Computed values

Sn2Ge3Se4Te (Cm) | HSE06 | theoretical largest energy gap near the Fermi level: 0.270 eV | theoretical HOMO-LUMO gap: 0.270 eV
Pb4S3Se (R-3m), neutral S vacancy (site 2 of 2), 32-atom cell, from the pure elements | PBEsol | defect formation energy: 2.2 eV
InGaSSe (P2/m), (100)-oriented surface, film thickness 18.9 Å | EV93 | WF: 4.2 eV
Ti3AsSe3 (P63/m), (11-20)-oriented surface, film thickness 9.8 Å | HSEsol | mean density of states in a window of roughly ±0.2 eV centred on E_F: 0.314 states/eV per atom
MgLa2PtO6 (P21/c), (010)-oriented surface, film thickness 11.3 Å | LDA (remark: doubtful: it includes the strain energy of another functional's geometry) | surface formation energy: 1.7 J m-2
Nb4ZnSnC2 (P-6m2) | r²SCAN+D3(BJ) | E_f: -0.5 eV per atom
Rb2CdPb (Cmcm), neutral Pb vacancy (V_Pb), supercell of 32 atoms | r2SCAN (remark: doubtful: the moment doesn't fit the electron count, so bands are partly filled on this k-mesh) | cell spin magnetic moment: 0.730 μB | maximum spin magnetic moment on a single atom: 0.038 μB
Ga5P3As2 (Cm), (010) surface, 3.9 Å film | r²SCAN+D3(BJ)-ATM | IP: 5.7 eV
Sn2GeS2Se4, Bi at the Sn position (Bi_Sn) in a sheet, 16.7% Bi doping | PBEsol+D3(BJ) | WF: 6.0 eV
Sr3In4Al2 (C2/m), (010)-oriented surface, film thickness 4.9 Å | PBEsol | WF: 2.9 eV
BaSrCa2Pt (P2/m), La substituting for Ca, 1 in 12 | PET-OMat-S (machine-learned potential) | substitutional energy: 0.0 eV
Pd3In2Sb (Cmcm), (100) surface, 12.2 Å film | LDA | mean density of states in a window of roughly ±0.2 eV centred on E_F: 0.516 states/eV per atom
Y6Rh5Pd (Cmmm), (010) surface, 7.2 Å film | HISS (remark: doubtful) | mean density of states in a window of roughly ±0.2 eV centred on E_F: 0.454 states/eV per atom
Ti3Ta2NbRu6 (I4/mmm), neutral Nb-on-Ta antisite defect (Nb_Ta), supercell of 24 atoms | r²SCAN-L | mean density of states in a window of roughly ±0.4 eV centred on E_F: 1.122 states/eV per atom
BaGaSbF (P4/nmm), (100) surface, 4.8 Å film | r²SCAN+D3(BJ)-ATM+SOC | WF: 3.6 eV
IrNiCu4 (P4/mmm) | SevenNet-l3i5 (machine-learned potential) | E_f: 0.1 eV per atom
cubic perovskite BaNbO3 (Pm-3m), Rb substituting for Ba, 1 in 8 | r²SCAN+D3(BJ)-ATM+SOC | mean density of states in a window of roughly ±0.4 eV centred on E_F: 0.265 states/eV per atom
NbW (P4/nmm) | PET-OMat-S (machine-learned potential) | atomic volume: 17 Å³/atom
Sc4Ti4SiGe3 (I4mm) | MS-PBEl | mean density of states in a window of roughly ±0.4 eV centred on E_F: 0.811 states/eV per atom
CoPt2 (P-62m) | PBEsol+DMFT | maximum dynamically screened moment of a d shell in the paramagnetic state: 1.510 μB | largest equal-time local magnetic moment of any d shell: 1.879 μB
In4NP2As (Pm), Sn substituting for As, 1 in 4 | MACE-MPA-0 (machine-learned potential) | substitutional energy: 1.2 eV
In4PAs3 (R-3m) | r2SCAN | mean density of states in a window of roughly ±0.2 eV centred on E_F: 0.519 states/eV per atom
Hg3S2Te (Cc) | PET-OMAD-S (machine-learned potential) | lowest zone-centre optic mode frequency (negative when imaginary): 18.29 1/cm
Pt5Cu4 (I4/mmm) | PBEsol | mean density of states in a window of roughly ±0.2 eV centred on E_F: 0.942 states/eV per atom
Al7P3AsSb3 (R3m), N at the P position (N_P) (site 2 of 3), 1 out of 9 | r2SCAN | unit-cell edge length a: 4.061 Å | unit cell dimension c: 70.11 Å | mean distance between the dopant and its 4 nearest neighbours: 2.057 Å | relative change in volume per atom: -2.657 %
MnSn4 (Fmmm) | HSE06 | mean density of states in a window of roughly ±0.4 eV centred on E_F: 0.378 states/eV per atom | maximum spin magnetic moment on a single atom: 3.761 μB
RuCu8Al3 (P3m1) | HSEsol | mean density of states in a window of roughly ±0.4 eV centred on E_F: 0.299 states/eV per atom
Y4Au3Zn (P4/mmm) | r²SCAN+rVV10 | mean density of states in a window of roughly ±0.4 eV centred on E_F: 0.596 states/eV per atom
AlB4N5 (I-4), neutral interstitial O (O_i), vs. pure elements, 30 atoms/cell | r2SCAN | defect formation energy: 3.4 eV
LaIr2GeP (P4/nmm) | r2SCAN | unit-cell edge length a: 4.177 Å | unit cell dimension c: 10.12 Å | crystallographic density D_x: 11.80 g/cm^3 | average nearest-neighbor distance ⟨d_NN⟩: 2.558 Å | minimum nearest-neighbour distance: 2.317 Å
Cr3Ge (Pm-3n), Ni at the Cr position (Ni_Cr), 1 out of 24 | r2SCAN | mean density of states in a window of roughly ±0.4 eV centred on E_F: 0.793 states/eV per atom
BaSrCl4 (R-3m), (11-20) surface, 7.5 Å film | HSE06 | surface formation energy: 0.3 J m-2